## monoclinic La2AgN2O (C2/m)
GGA-PBEsol results
mean distance from the N site to its 2 nearest neighbours: 2.010 Å